We ran TM on antifluorite magnesium silicide (+2% (111) biaxial strain, out-of-plane dimension fixed) and found that its energy relative to the unstrained cell is 7.543 meV/atom and its mean in-plane stress, positive in tension is 2.804 GPa.